First-principles data

[LAK on r2SCAN geometries] amorphous Ga-Zn mixed oxide with a molar Ga-to-Zn ratio of 1:1, Ga atom (bonded to 4 O; 2.98 Å from the defect) at an O vacancy holding two H (charge +2; as one H on metal and a hydroxyl; the missing O was bonded to 2 Ga and 1 Zn; nearest metals Ga at 1.9 Å, Ga at 1.9 Å, Ga at 3.5 Å, Zn at 3.8 Å and Ga at 3.8 Å) (remark: such values missed their lab check; a learned potential made the glass; includes a lasting rearrangement of the glass): NQCC C_Q for Ga-71 = 13.2 MHz